formula & space group & case & functional & remark & result \\
\hline
amorphous In-Ga-Zn-O (In:Ga:Zn = 1:1:2) & - & O atom (bonded to 1 Ga and 2 Zn; 3.70 Å from the defect) at an O vacancy holding two H (charge +2; as one H on metal and a hydroxyl; the missing O was bonded to 1 In, 1 Ga and 2 Zn; nearest metals In at 2.0 Å, Zn at 2.2 Å, Zn at 2.4 Å, Ga at 2.6 Å and Zn at 3.5 Å) & LAK on r2SCAN geometries & such values missed their lab check; a learned potential made the glass; includes a lasting rearrangement of the glass & quadrupole coupling C_Q of ¹⁷O 3.75 MHz \\
Al2SiO5 in the amorphous state & - & one H2O molecule, at one cell's limiting aperture, a ring window of 6 Al, 3 Si and 9 O atoms, centered 1.45 Å from the closest atom of the undeformed glass, nearest contact H–O 1.65 Å & transition-state theory on r2SCAN+rVV10 & not checked against measurements; a learned potential made the glass; bonds of the glass change; for the intact gas, which may also react with the glass; one of the path's saddles is unconfirmed, so the barrier may be too low; a lower path may be missing; uncertain by an order of magnitude or more; a real film may be far more permeable & log10 of the permeability in mol/(m s Pa) (that cell's, dilute gas, 200 °C) -25.7; log10 of the permeability in mol/(m s Pa) (that cell's, dilute gas, 400 °C) -22.9; log10 of the permeability in mol/(m s Pa) (that cell's, dilute gas, 900 °C) -20.0 \\
OH-terminated amorphous Ta2O5 (4.7 OH nm⁻²) & - & tricarbonyl(1,3-cyclohexadiene)ruthenium adsorbed, simulation cell cross-section 1.27 nm² & r2SCAN+rVV10 & one patch of a glass that a learned potential made; the slab has a lower form & change in the cell's dipole moment on adsorption (positive if its positive end points outward) -0.28 e Å; zero-point correction to the adsorption energy 0.03 eV; harmonic entropy of adsorption (250 °C, 1 bar) -198 J/(mol K) \\
amorphous InGaZnO4 & - & In atom (bonded to 6 O; 3.35 Å from the defect) at an O vacancy (charge +2; the missing O was bonded to 3 In and 1 Ga; nearest metals Ga at 2.1 Å, In at 2.3 Å, In at 2.4 Å, In at 2.5 Å and Zn at 3.1 Å) & DFT-r2SCAN & such values missed their lab check, which had only other elements; a learned potential made the glass; includes a lasting rearrangement of the glass & quadrupole coupling C_Q of ¹¹⁵In 200 MHz; field-gradient asymmetry η 0.58 \\
beta-N4Si3 & - & oxygen interstitial, charge +1, spin 1/2, about C1 symmetry, nucleus: N with 3 Si at 1.75 Å, 2.72 Å from the atom with the most spin & r2SCAN on HSE06 geometries & in a test radical the isotropic part was over 25% off the all-electron value & isotropic ¹⁴N hyperfine coupling a 8.52 MHz; axial ¹⁴N hyperfine coupling b (A∥ = a + 2b) 4.32 MHz \\
α-cristobalite SiO2(101) with 4.9 single silanols per nm² & - & surface O atom (bonded to H and Si, and to Hf of the adsorbate; level with the adsorbate-free surface's top heavy atom) beside the adsorbed product of the step Hf-O-H* + GaMe3 → Hf-O-GaMe2* + CH4 (earlier: HfCl4 binds at O-H and loses Cl as HCl, then H2O replaces the grafted group's Cl with OH, releasing HCl (three times)), coverage 0.61 per nm² & r2SCAN ΔSCF on r2SCAN+rVV10 geometries & its lab check passed, but had no case like this; the product may have lower forms & core-level O 1s binding energy (from the vacuum level of the adsorbate-free surface, calibrated to one measured line) 539.66 eV; core-level O 1s binding-energy shift (relative to the substrate's own line) 1.69 eV; initial-state part of the O 1s shift (relative to the substrate's own line) 1.49 eV; final-state (screening) part of the O 1s shift (relative to the substrate's own line) 0.20 eV \\
clean Ru(0001) & - & C atom (in C9H10O3Ru; bonded to O, and to 3 Ru of the surface) of reacted tricarbonyl(2,3-dimethylbutadiene)ruthenium (split into C8H10O2Ru (on Ru) and CO (on Ru)), surface concentration Γ = 0.99 nm⁻² & RPBE ΔSCF on r2SCAN+rVV10 geometries & not checked against measurements; other products may be lower & core-level C 1s binding-energy shift (relative to C bonded to O and Ru in gaseous Ru(dmbd)(CO)3, after adding the adsorbate-free surface's work function) -3.03 eV \\
Si(CH3)3(OCH(CH2N(CH3)2)(CH3)) adsorbed on Ni(111) & - & - & optB88-vdW//rev-vdW-DF2 & the same calculation in rev-vdW-DF2 missed its lab check & adsorption energy (negative if bound) -1.66 eV; formation energy (against CH4(g), NH3(g), H2O(g), SiH4(g) and H2(g)) 2.64 eV \\
complex formation step [IrCl5(H2O)]²⁻ + Cl⁻ ⇄ [IrCl6]³⁻ + H2O in aqueous medium & - & - & ωB97M-V/SMD//B3LYP-D4 with 12 explicit outer waters & this method missed its lab check; the method's mean absolute error on like measurements is 1.8 log units & log10 of the binding constant at 25 °C -6.7; standard Gibbs energy of reaction at 25 °C 38.4 kJ/mol \\
amorphous In-Ga-Zn-O (In:Ga:Zn = 2:1:2) & - & In atom (bonded to 5 O; 3.26 Å from the defect) at an O vacancy (charge +2; the missing O was bonded to 3 In; nearest metals In at 2.5 Å, In at 2.5 Å, In at 2.5 Å, In at 3.3 Å and Zn at 3.4 Å) & DFT-r2SCAN & such values missed their lab check, which had only other elements; a learned potential made the glass; includes a lasting rearrangement of the glass & quadrupole coupling C_Q of ¹¹⁵In 255 MHz; field-gradient asymmetry η 0.22 \\
an adlayer of CH3 on Si-terminated C49-TiSi2(021) (axes a < c < b) & - & 1.36 nm² cell & rev-vdW-DF2 & not checked against measurements; the surface itself rearranges; at best metastable in rev-vdW-DF2; may be far too high, as forms that rebuild the surface were set aside & mean adsorption energy per adsorbate (negative if bound) (9.6 per nm²) -2.17 eV; mean adsorption energy per adsorbate (negative if bound) (11.1 per nm²) -1.97 eV; mean adsorption energy per adsorbate (negative if bound) (11.8 per nm²) -1.75 eV \\
the reaction CCHCHCCHO* → CHCCHCHC* + O* on Rh(211) & - & - & r2SCAN+rVV10//rev-vdW-DF2 & not checked against measurements; the slab's lower magnetic state isn't used & reaction energy (each species adsorbed separately) -0.34 eV \\
ordered In0.75Al0.25As & P-43m & magnesium atom occupying an aluminum lattice site, atomically ordered alloy & DD-RSH-CAM & this method missed its lab check & highest stable charge 0.00 e; lowest stable charge -1 e \\
CuAu-I ordered In0.5Ga0.5As & P-4m2 & cobalt atom occupying a gallium lattice site, alloy with ordered site occupancies, energetically preferred defect structure taken separately for each charge & DFT-HSE06 & not checked against measurements & lowest principal value of the elastic dipole (positive if it expands the crystal) (charge -1, Fermi level at the valence band top) -1.6 eV; middle principal value of the elastic dipole (positive if it expands the crystal) (charge -1, Fermi level at the valence band top) -1.6 eV; highest principal value of the elastic dipole (positive if it expands the crystal) (charge -1, Fermi level at the valence band top) 0.2 eV \\
amorphous In-Ga-Zn-O (In:Ga:Zn = 1:3:2) & - & Zn atom (bonded to 4 O; 3.91 Å from the defect) at an O vacancy (charge 0; the missing O was bonded to 1 In, 1 Ga and 1 Zn; nearest metals Zn at 1.5 Å, Ga at 1.6 Å, In at 2.5 Å, Ga at 3.1 Å and Ga at 3.1 Å) & LAK on r2SCAN geometries & such values missed their lab check; a learned potential made the glass & quadrupole coupling C_Q of ⁶⁷Zn 16.8 MHz \\
amorphous Al2O3 with 7.2 OH per nm² & - & surface O atom (bonded to O and 2 Al; 2.3 Å below the adsorbate-free surface's top heavy atom) beside reacted F2 (split into 2 × F (on Al)), coverage 0.90 per nm² & r2SCAN ΔSCF on r2SCAN+rVV10 geometries & its lab check passed, but had no case like this; one small patch, and a learned potential made the glass; the surface is metastable, as it has a lower form; other products may be lower; less sure, as electrons probably drifted into a level that the hole pulls down & core-level O 1s binding energy (from the vacuum level of the adsorbate-free surface, calibrated to one measured line) 538.77 eV; core-level O 1s binding-energy shift (relative to the substrate's own line) 2.74 eV; final-state (screening) part of the O 1s shift (relative to the substrate's own line) 0.19 eV \\